DFT results

Q: What does r²SCAN give for TaNbGe [Fmmm]?
A: The reflectivity (450 nm) is 52 %, the reflectivity (550 nm) is 54 %, the reflectivity (633 nm) is 55 % and the reflectivity (650 nm) is 54 %.

Task: estimate the r²SCAN result for PdCuAuAl [F-43m].
Answer: modulus of rigidity 29.8 GPa, tensile modulus 84.4 GPa, lateral contraction ratio ν 0.42, volumetric mass density 11.4 g cm⁻³, B 166 GPa and universal anisotropic index 23

Q: What does r2SCAN+U+rVV10 shifted to the HSE06 gap give for sodium hexachloromolybdate(III) (Na$_3$MoCl$_6$) [P-31c]?
A: The direct absorption onset at α = 1 μm⁻¹ is 4.21 eV, the calculated optical absorption onset relative to E$_g$ is 0.44 eV, the direct absorption onset at α = 10 μm⁻¹ is 5.33 eV, the α$_{dir}$(589 nm) is 0.00 per μm and the ideal PCE at 0.5 μm absorber thickness (direct transitions only) is 0.0 %.

Task: estimate the r²SCAN result for MgAg5 [Amm2].
Answer: cell volume per atom 17 Å³ per atom

Q: What does r²SCAN give for SrAg2SiSe2S2 [C2]?
A: The electric field gradient (EFG) V$_{zz}$ at silicon nuclei is 1.05 ×10²¹ V/m², the EFG asymmetry (Si) is 0.40, the electric field gradient (EFG) V$_{zz}$ at selenium nuclei is 22.3 ×10²¹ V/m², the EFG asymmetry (Se) is 0.68, the electric field gradient (EFG) V$_{zz}$ at sulfur nuclei is 9.52 ×10²¹ V/m² and the EFG asymmetry (S) is 0.70.

Q: What does r²SCAN give for Ca$_2$CuAu$_4$Si$_3$ [P-4m2]?
A: The optical absorption per unit volume of a small spherical particle in water between 400 and 700 nm is 20 μm²/μm³ and the optical absorption per unit volume of a small spherical particle in water between 700 and 1350 nm is 7.2 μm²/μm³.

Q: What does r²SCAN give for BaSrZnIn [F-43m] (remark: metallic, and in good metals electrons carry most of the heat)?
A: The B/G is 1.71, the longitudinal sound velocity v$_L$ is 3.08 km/s, the shear sound velocity is 1.77 km/s, the mean sound velocity v$_m$ is 1.96 km/s, the Debye temp. is 180 K and the minimum phonon thermal conductivity is 0.35 W m⁻¹ K⁻¹.

Q: What does r2SCAN+rVV10 give for C10H12O4 [P-1]?
A: The slope of E$_g$ versus pressure is -157 meV/GPa, the calculated dE_g/d ln V is 1.96 eV, the calculated rate of change of the minimum vertical gap with the natural logarithm of volume is 1.96 eV and the B is 12.5 GPa.

Q: What does r²SCAN give for Co$_6$Ge$_2$Si [Amm2]?
A: The Co 3d partial density of states at the Fermi level per eV per Co atom is 0.57, the Ge 4s partial density of states at the Fermi level per eV per Ge atom is 0.021, the Ge 4p partial density of states at the Fermi level per eV per Ge atom is 0.097 and the Si 3p partial density of states at the Fermi level per eV per Si atom is 0.13.

Q: What does r²SCAN give for Bi2MgRuO6 [P21/c]?
A: The NN Ru–O separation is 1.95 Å, the NN Mg–O separation is 2.08 Å and the NN Bi–O separation is 2.28 Å.

Q: What does r²SCAN give for Zr$_8$C$_4$ON$_3$ [R-3m]?
A: The modulus of rigidity is 167 GPa, the tensile modulus is 407 GPa, the lateral contraction ratio ν is 0.22, the volumetric mass density is 6.89 g cm⁻³, the B is 239 GPa and the universal anisotropic index is 0.04.

Task: estimate the r²SCAN result for alpha-samarium(III) molybdate.
Answer: mean Bader effective charge Q$_B$ of Sm 2.32 e, mean Bader effective charge Q$_B$ of Mo 2.78 e and mean Bader effective charge Q$_B$ of O -1.08 e

Task: estimate the r2SCAN+rVV10 result for Ag$_2$GeTe$_3$ [Cmc2$_1$].
Answer: cell volume per atom 31 Å³ per atom

Q: What does r²SCAN give for silver monofluoride (AgF) [P2$_1$/m]?
A: The average volume of silver atoms by Bader partitioning is 16.9 Å³ and the average volume of fluorine atoms by Bader partitioning is 11.8 Å³.

Q: What does r²SCAN give for Ba3SrGa2 [Pmc21]?
A: The barium 5p occupation number per atom is 6.0, the barium 5p band centre (filled states only, Fermi level at zero) is -14.07 eV, the gallium 4s occupation number per atom is 1.7, the gallium 4s band centre (filled states only, Fermi level at zero) is -5.35 eV, the gallium 4p occupation number per atom is 3.3 and the gallium 4p band centre (filled states only, Fermi level at zero) is -0.71 eV.

Task: estimate the r²SCAN result for N8Na4PdU3 [C2/m].
Answer: cell volume per atom 14 Å³ per atom

Task: estimate the r2SCAN+U+rVV10 result for KMnVCl6 [P312].
Answer: m$_e$* in the ab plane 3.6 m₀ and c-axis electron effective mass 13 m₀

Task: estimate the r2SCAN+rVV10 result for BaIrAuBi$_2$ [P2$_1$/m].
Answer: cell volume per atom 26 Å³ per atom

Q: What does r²SCAN give for Mg$_9$Si$_5$ [R32]?
A: The B/G is 1.49, the longitudinal sound velocity v$_L$ is 7.27 km/s, the shear sound velocity is 4.32 km/s, the mean sound velocity v$_m$ is 4.79 km/s, the Debye temp. is 530 K and the minimum phonon thermal conductivity is 1.2 W m⁻¹ K⁻¹.

Task: estimate the r²SCAN result for Sc$_3$PdGa$_2$AlGe$_2$ [Amm2].
Answer: elastic constant C$_{11}$ 187 GPa, elastic constant C$_{12}$ 68.8 GPa, elastic constant C$_{13}$ 72.6 GPa, elastic constant C$_{22}$ 153 GPa, elastic constant C$_{23}$ 76.2 GPa and elastic constant C$_{33}$ 171 GPa

Q: What does r²SCAN give for K2SrSn4 [C2/c]?
A: The density of states at the Fermi level with spin-orbit coupling is 0.12 per eV per atom.

Task: estimate the r2SCAN+U result for ZnMnSiO$_5$ [P-1].
Answer: average volume of zinc atoms by Bader partitioning 10.1 Å³, average volume of manganese atoms by Bader partitioning 6.5 Å³, average volume of silicon atoms by Bader partitioning 2.8 Å³ and average volume of oxygen atoms by Bader partitioning 12.6 Å³

Q: What does r²SCAN give for GdNpPO [Pmc2$_1$]?
A: The electric field gradient (EFG) V$_{zz}$ at oxygen nuclei is 1.58 ×10²¹ V/m², the EFG asymmetry (O) is 0.46, the O quadrupolar coupling magnitude is 0.976 MHz and the max. NQR freq. (O) is 0.282 MHz.

Q: What does r²SCAN give for La4CoAg3 [P4/mmm]?
A: The DOS(E$_F$) is 0.86 per eV per atom.